HfSiC2 in P63mc, #186, +1.5% (10-10) biaxial strain, out-of-plane dimension fixed | DFT (r2SCAN) (remark: without LO-TO splitting) | highest phonon wavenumber at q = 0 (without LO–TO splitting): 827 cm-1